Zr3HfS6Se2 (space group P1), Li(i)⁰, 24-atom cell, μi = μi(pure element) by optB88-vdW (remark: doubtful: it includes the strain energy of another functional's geometry) => energy of formation -1.89 eV
AlAu2Hf3 (space group Fd-3m), Au(Al)⁰, 24-atom cell, μi = μi(pure element) by PET-OMat-S (machine-learned potential) => energy of formation 0.78 eV
RuCu3Al8 (space group Pm-3m), neutral Al vacancy, 24-atom cell, from the pure elements by HSE06 hybrid DFT (remark: doubtful: it includes the strain energy of another functional's geometry) => energy of formation 2.22 eV
hcp Mg (space group P63/mmc), neutral Mg vacancy, 36-atom cell, from the pure elements by DFT-LDA (remark: doubtful: it includes the strain energy of another functional's geometry) => energy of formation 0.86 eV [lab value: Mg (P63/mmc): vacancy formation energy = 0.89 eV (single-vacancy assignment uncertain)]
Rb2NaScBr6 (space group I4/m), neutral H interstitial, 30-atom cell, from the pure elements by GAM (remark: doubtful: it includes the strain energy of another functional's geometry) => energy of formation 2.41 eV
IrLaCa2Sr (space group P4/mmm), V(Ca)⁰ (site 2 of 2), 30-atom cell, μi = μi(pure element) by vdW-DF (remark: doubtful: it includes the strain energy of another functional's geometry) => energy of formation 1.27 eV
Sc3C2 (space group P-3m1), V(Sc)⁰ (3-fold site), 35-atom cell, C-rich growth conditions by PET-OMat-S (machine-learned potential) => energy of formation 3.79 eV
Cd3Hg4ZnTe8 (space group Pm), neutral Te-on-Hg antisite (site 2 of 4), 32-atom cell, from the pure elements by r2SCAN+SOC (remark: doubtful: it includes the strain energy of another functional's geometry) => energy of formation 1.69 eV